Computed values

- wurtzite AlN with La on 33.3% of the cation sites, (0001) film at +2% biaxial strain, one quasi-random Al32La16N48 cell: LDA (remark: the same calculation in r2SCAN+rVV10 missed its lab check) ε∞,⊥ 6.63, ε∞,∥ 6.55
- wurtzite-structure ZnO containing 8.33 at.% sodium and 8.33 at.% gallium relative to total cations, stress-free, one quasi-random Zn40Na4Ga4O48 cell: PBEsol (remark: the same calculation in r2SCAN+rVV10 missed its lab check; the gap is narrow, which makes responses unsure) ε∞,⊥ 5.10, ε∞,∥ 5.08